Simulation summary

formula & space group & system & theory & remark & result & experiment \\
\hline
MgZn3S4 & P-4m2 & - & r2SCAN meta-GGA & - & mean atomic volume 20.3 Å3/atom & - \\
Pt1 Sc1 Sn1 & #186 & - & HSE06 hybrid DFT & doubtful: it includes the strain energy of another functional's geometry & heat of formation -1.11 eV/atom & - \\
Cd1 Cu2 O2 Pb1 Te2 & #42 & pressure: 2 GPa & r2SCAN meta-GGA & - & crystal density 7.416 g/cm³; mean nearest-neighbour distance 2.194 Å; ⟨d$_{NN}$⟩ (O site, 4-fold coordination) 2.120 Å & - \\
Ag1 Ge1 In1 Se4 & #82 & uniaxially strained by +0.5% along [001] & r2SCAN-L & - & calculated E$_{g}$ 1.17 eV & unstrained Ag1 Ge1 In1 Se4 (tetragonal): band gap = 1.58 eV \\
body-centered cubic sulfur(VI) fluoride & - & pressure: 8 GPa & HSE06+BSE & - & E$_{b}$ (lowest direct exciton) 3.998 eV; first bright exciton energy E$_{X}$ 7.456 eV; n at 589 nm including e–h interaction 1.454 & - \\
LiFe2Si & Fm-3m & - & HISS & doubtful: the run may have ended in a false, metastable or unconverged electronic or spin state; without LO-TO splitting & maximum zone-center phonon frequency (no LO-TO splitting) 340 cm^-1 & - \\
Ti6PdIn & Pm-3 & - & r2SCAN meta-GGA & - & heat of formation -0.25 eV/atom & - \\
Hf1 Ni3 Ti1 W1 & #160 & - & vdW-DF2 & - & average DOS within approximately ±0.4 eV of the Fermi level 1.202 states/eV per atom & - \\
MnSiO3 & R-3 & - & DFT (PBEsol) & without LO-TO splitting & maximum zone-center phonon frequency (no LO-TO splitting) 761 cm^-1 & - \\
ordered Ba$_{0.25}$Sr$_{0.75}$S & #123 & - & DFT (PBEsol) & - & lowest q = 0 optical phonon frequency ν$_{opt}$ (minus sign if imaginary) 52.81 cm^-1; orientationally averaged electronic relative permittivity ε$_{r}$,∞ 4.891; polarization-averaged long-wavelength refractive index 2.212; optical anisotropy Δn (n$_{e}$ − n$_{o}$) -0.002 & - \\
Fe2 Mn1 Ni1 & #139 & - & MACE-MPA-0 (machine-learned potential) & - & mean atomic volume 11.4 Å3/atom & - \\
O8 P2 Sr1 Ta1 & #12 & - & r2SCAN meta-GGA & - & average DOS within approximately ±0.4 eV of the Fermi level 0.315 states/eV per atom & - \\
Mn3Si & Pm-3n & - & r2SCAN meta-GGA & doubtful & heat of formation -0.05 eV/atom & Mn3Si (cubic, Fm-3m): formation enthalpy = -110.5 kJ/mol (298 K) \\
InAlS2 & P-1 & - & TASK & - & calculated E$_{g}$ 1.00 eV & - \\
Sc3Pt2Au & P4/mmm & - & WC & - & calculated E$_{g}$ 0.00 eV & - \\
C1 Hf2 Ti2 & #164 & constrained to the Hf$_{2}$Ti$_{2}$O lattice & MACE-MPA-0 (machine-learned potential) & without LO-TO splitting & maximum zone-center phonon frequency (no LO-TO splitting) 486 cm^-1 & - \\
Al2 Cu1 Pt2 Ru1 & #115 & - & HSE06 hybrid DFT & - & mean atomic volume 16.6 Å3/atom & - \\
Ge1 Zr2 & #140 & - & HISS & - & average DOS within approximately ±0.2 eV of the Fermi level 0.385 states/eV per atom; G$_{VRH}$ 105.0 GPa; Young's modulus (Voigt–Reuss–Hill average) 250.7 GPa; c$_{11}$ 266.9 GPa; c$_{12}$ 70.79 GPa; c$_{13}$ 70.21 GPa & - \\
C5 Nb2 Si2 Zr1 & #156 & - & SevenNet-0 (machine-learned potential) & doubtful: the cell is unstable against strain in DFT & incompressibility 200 GPa & - \\
In2 Ir2 Sr1 & #139 & - & HSEsol & - & lowest q = 0 optical phonon frequency ν$_{opt}$ (minus sign if imaginary) 84.33 cm^-1 & - \\
Rh3 Sr2 Zn1 & #166 & constrained to the La$_{2}$Rh$_{3}$Zn lattice & r2SCAN meta-GGA & - & average DOS within approximately ±0.2 eV of the Fermi level 0.584 states/eV per atom; isotropically averaged Drude plasma energy 3.091 eV; ω$_{p}$ (basal plane) 3.623 eV; intraband plasma frequency ω$_{p}$ (E ∥ c) 1.551 eV; product of resistivity and electron mean free path, averaged over directions 23.20 10⁻¹⁶ Ω m²; product of resistivity and electron mean free path in the ab plane 17.05 10⁻¹⁶ Ω m² & - \\
Ge1 Ni2 Zr1 & #194 & - & MACE-MPA-0 (machine-learned potential) & - & heat of formation -0.64 eV/atom & - \\
Be3 Se4 Zn1 & #215 & - & DFT (PBEsol) & - & mean atomic volume 18.2 Å3/atom & - \\
Ir1 Ru1 Sc2 & #123 & - & r2SCAN meta-GGA & - & mean atomic volume 16.5 Å3/atom & - \\
Cd1 Mg1 S1 Se1 & #26 & - & r2SCAN meta-GGA & - & mean atomic volume 25.7 Å3/atom & - \\
N2 V1 W1 & #174 & - & r2SCAN meta-GGA & - & electron-phonon resistivity at 300 K 15.3 micro-ohm cm & - \\
Pt2Pd2Cd & Immm & - & DFT (PBEsol) & - & mean atomic volume 15.4 Å3/atom & - \\
Ga2 O8 Sb1 Ta1 & #65 & - & r2SCAN meta-GGA & - & heat of formation -2.20 eV/atom & - \\
zinc-blende ZnSe & F-43m & - & SCAN0 & - & calculated E$_{g}$ 3.31 eV & band gap = 2.8 eV (0 K) \\
In2 Mg1 N4 Sn1 & #121 & - & DFT (PBEsol) & - & heat of formation -0.20 eV/atom & - \\
Cs2Ta2TeSSe4 & P1 & - & r2SCAN meta-GGA & - & mean atomic volume 32.4 Å3/atom & - \\
Hg6 S1 Se2 Te3 & #5 & - & SevenNet-l3i5 (machine-learned potential) & doubtful: it relaxed to a cell whose proportions differ from the given one's by over 8% & heat of formation -0.12 eV/atom & - \\